Simulation summary

According to AM05, ordered CsI0.5Br0.5 in P4/mmm has an energy of mixing from CsBr and CsI in the Pm-3m structure of 15.42 meV/atom.